{"formula": "pristine W(110)", "case": "reaction SiMe2(nOct)(NMe2) → C12H28NSi* + H* (by C-H scission; SiMe2(nOct)(NMe2) = (dimethylamino)dimethyl(octyl)silane), lateral cell area 1.48 nm², under 10 Pa of gas", "xc": "transition-state theory on rev-vdW-DF2//r²SCAN+rVV10", "remark": "this method missed its lab check on sticking probabilities; crowded by its periodic images", "Arrhenius activation energy of the reaction from the adsorbed state (250 °C) [eV]": 0.21, "log10 of the rate constant of the reaction from the adsorbed state in s⁻¹ (250 °C)": 10.2, "log10 of the reverse rate constant in s⁻¹ (250 °C)": 3.2, "log10 of the reaction probability per collision (250 °C)": 0.0}
{"formula": "pristine Mo(110)", "case": "reaction Ru(EtCp)2 → C14H17Ru* + H* (by C-H scission; Ru(EtCp)2 = bis(ethylcyclopentadienyl)ruthenium) at a full inhibitor layer of 3-hexyne (bound by hexyne → C6H9* + ½ H2; 3.3 per nm²), less one molecule per cell,, lateral cell area 1.54 nm², under 10 Pa of gas", "xc": "transition-state theory on optB88-vdW//r²SCAN+rVV10", "remark": "not checked against measurements; with estimated vibrations", "Arrhenius activation energy of the reaction from the adsorbed state (250 °C) [eV]": 0.49, "log10 of the rate constant of the reaction from the adsorbed state in s⁻¹ (250 °C)": 8.2, "log10 of the reverse rate constant in s⁻¹ (250 °C)": 3.5, "log10 of the reaction probability per collision (250 °C)": -2.7}